DFT results

LDA run on monoclinic indium gallium telluride (In3Ga2Te5) [C2/m] finished: density of states N(E) averaged over approximately EF ± 0.4 eV = 0.433 states/eV per atom
r2SCAN+SOC run on BaZrWN4 [P21/m] (remark: doubtful) finished: mh* (harmonic average over directions) = 1.578 m_0
TASK run on InAl6P4As3 [R3m], neutral In-on-Al antisite (site 3 of 6), 42-atom cell finished: computed max. energy gap near EF = 2.166 eV, computed E_gap (HOMO-LUMO) = 2.166 eV
PBEsol run on Sc4RuIr3 [I4/mmm] finished: density of states N(E) averaged over approximately EF ± 0.4 eV = 0.297 states/eV per atom